Calculated properties

According to DFT-r2SCAN, Pt1 Ru1 (Pm-3m) has a volumetric mass density of 16.63 g/cm3, an average nearest-neighbor distance of 2.678 Å, an a of 3.092 Å and a mean distance d_avg of the 8 nearest atoms from the Pt site of 2.678 Å. At the SCAN level, La1 O1 S1 (Cmce) (under biaxial strain of -2.4% in the (010) plane) shows an E_strain of 12.98 meV per atom and an average in-plane stress (σxx + σyy)/2 (tensile > 0) of -4.449 GPa. At the SevenNet-0 (machine-learned potential) level, Co1 Ni1 Pd4 Sn2 (Pmmm) shows a bulk modulus B of 158 GPa. According to PET-OMAD-S (machine-learned potential), Cd4 S1 Sb2 (I4/mmm) has a heat of formation of 0.10 eV atom⁻¹. At the DFT-PBEsol level, Ag2 Al2 Cu1 (C2/m) shows a density of states within about 0.2 eV of the Fermi energy of 0.244 states/eV per atom. According to DFT-PBEsol, Ag2 Cu1 Fr1 S2 (C2/m) has a polycrystalline transverse sound velocity of 1.238 km s⁻¹ and a Debye temperature (elastic) of 132.4 K. According to DFT-PBEsol, Cu1 Ir1 Ni1 (Imma) (P = 4.5 GPa) has a volume per atom of 11.6 Å³/atom. At the HSEsol level, Mo2 Ta3 W3 (Cmm2) shows a computed band gap of 0.00 eV.